compound & symmetry & method & incompressibility [GPa] \\
\hline
ordered Cu₂Cd₀.₅Hg₀.₅Br₄ & No. 38 & GFN1-xTB (tight binding) & 16 \\